Computed values

| crystal | symmetry | theory | unit-cell parameter a [Å] | c lattice constant [Å] | mass per unit volume [g/cc] | avg. NN distance r<sub>NN</sub> [Å] |
|---|---|---|---|---|---|---|
| ZnCu<sub>2</sub>SiO<sub>4</sub> | #164 | DFT (PBEsol) | 2.896 | 11.65 | 5.586 | 1.846 |